Simulation summary

Crystal; Space group; Theory; Result
Hg4 Se3 Te1; #8; MACE-MPA-0 (machine-learned potential); atomic volume 32.6 A^3/atom
cubic perovskite cesium tantalate; -; optB88-vdW; calculated E_g 1.83 eV